Simulation summary

With harmonic transition-state theory on rev-vdW-DF2, we obtain for the reaction Cu(hfac)(cod)* → Cu(cyclo[CH2CH2CHCHCH2CHCHCH])(hfac)* + H* on Al-terminated θ-CuAl2(001) precovered with 21.9 Cu per nm² (1.83 nm² cell, cod: 1,5-cyclooctadiene, hfac: hexafluoroacetylacetonate) (remark: this method missed its lab check on clean surfaces' barriers; the surface itself rearranges; the layer rearranges into a lower form than its reference; an adsorbed state may be short-lived; it may split as it lands; the barrier may be far too high, as the path may not begin at the reactant's lowest pose; counts from the reactant's rearranged layer; the top may be too high, as its layer is in a higher form than the reactant's; the layer is metastable; may be too fast, as any rise to the separated fragments isn't counted) a log10(k_1/s⁻¹), forward step, T = 200 °C of 2.9, a log10(k_1/s⁻¹), forward step, T = 300 °C of 4.6 and a log10(k_1/s⁻¹), forward step, T = 400 °C of 5.8. Calculations on zinc blende Zn0.67Mg0.33O with Se on 4.17% of the anion sites (stress-free, one quasi-random Zn32Mg16O46Se2 cell) with r2SCAN (remark: not checked against measurements) yield an energy referenced to the wurtzite polymorph of 24.5 meV per formula unit. Calculations on Hf substituting for Si paired with B substituting for Si in alpha-quartz silicon dioxide (P3₂21) (in its lowest form at each charge) with HSE06 (remark: not checked against measurements) yield a lowest principal value of the elastic dipole tensor for q = -1, E_F = E_VBM (positive = expansive) of -3.3 eV, a P_2 (principal elastic dipole components ordered P_1 ≤ P_2 ≤ P_3, positive = expansive), q = -1, E_F = E_VBM of 0.6 eV and a most positive principal value of the elastic dipole tensor for charge state -1, Fermi level pinned at the VBM (positive for an expansive defect) of 7.8 eV. With RPBE on rescaled r²SCAN geometries, we obtain for an extra C atom in amorphous Ru72B28 (in one cell, at the most stable site, with nearby atoms Ru 2.01, Ru 2.02, Ru 2.04, Ru 2.08, Ru 2.09, Ru 2.28 Å away, without zero-point energy) (remark: not checked against measurements; a learned potential made the glass) a solution energy at the most stable site per atom, relative to diamond of 0.26 eV.